Simulation summary

According to r²SCAN, RbBi(SO4)2 [R-3] has an electron density of states mass of 1.7 m_e, an effective density of conduction states at 300 K of 5.7e+19 per cm³, a distance to the next conduction band of 0.13 eV, a hole mass of 7.0 m_e, a hole density of states mass of 14 m_e and an effective density of valence states at 300 K of 1.4e+21 per cm³.